First-principles data

aqueous [Cd(C6H5O2)(H2O)4]⁺, distorted octahedral, singlet, ligand bound by 1 phenolic O and 1 phenolic OH, protonated at coordinated phenolic O; ligand, in any protonation state: catecholate
functional: ωB97M-V/SMD//B3LYP-D4 with no outer waters
Cd partial atomic charge (IAO): 1.59 e
intrinsic atomic orbital charge on the catecholate ligand: -0.83 e
mean IAO charge of the aqua ligands: 0.06 e
intrinsic atomic orbital (IAO) charge of the most positive hydrogen: 0.433 e